{"formula": "ordered Ga0.5Al0.5Sb", "sg": "P-4m2", "case": "Si interstitial defect, ordered phase of the alloy", "xc": "hybrid DFT (HSE06)", "nearest-neighbour Si–Ga distance, charge state 0 [Å]": 2.34, "nearest-neighbour Si–Ga distance, charge state -1 [Å]": 2.36}